Simulation summary

phi-In2Ag by hybrid DFT (HSE06) (remark: doubtful: differences from other cells or methods may come from unequal k-meshes, smearings or other settings; without LO-TO splitting) -> highest Γ-point phonon frequency 175 1/cm
GaMoOCl4 (space group C2) by rVV10 -> mean atomic volume 23 A^3/atom
K2BrCl (space group P-6m2) by DFT-PBEsol -> highest zone-center phonon frequency of the computed cell 152.2 1/cm, enthalpy of mixing ΔH_mix from the P63/mmc end members KCl and KBr 9.264 meV per atom
BiPt2Sc2Sb (space group P-4m2) by DFT-PBEsol -> v_t (polycrystal) 2.248 km/s, Θ_D (elastic) 268.5 K
Al3Cu4Ru (space group P3m1) by DFT-PBEsol (remark: without LO-TO splitting) -> highest Γ-point phonon frequency 369 1/cm
FePt2Hg (space group P4/mmm) by DFT-PBEsol -> min. optical phonon freq. at Γ (imag. as negative) 61.85 1/cm
cesium nitrate (space group Pmmn), +2% biaxial strain in the (100) plane, other dimensions held by DFT (r2SCAN) -> min. optical phonon freq. at Γ (imag. as negative) 42.35 1/cm, average ε_∞ 2.344, zero-frequency electronic refractive index (directional average) 1.531 [experiment: unstrained CsNO3 (hexagonal, P31): refractive index = 1.55]
Rh6MoTa (space group P-6m2) by DFT-PBEsol -> ΔH_f -0.4 eV atom⁻¹
MnCrV4 (space group P4/mmm) by PET-OMat-S (machine-learned potential) -> B_0 205 GPa
RuY2Si2 (space group P4/mbm) by DFT-PBEsol -> computed energy band gap 0.0 eV
V2NiCo3Si6 (space group Fmm2) by DFT (r2SCAN) -> ΔH_f -0.4 eV atom⁻¹
SnAl2ZnN4 (space group I-4) by PET-MAD-S 1.6+D3(BJ) (machine-learned potential) -> mean atomic volume 12 A^3/atom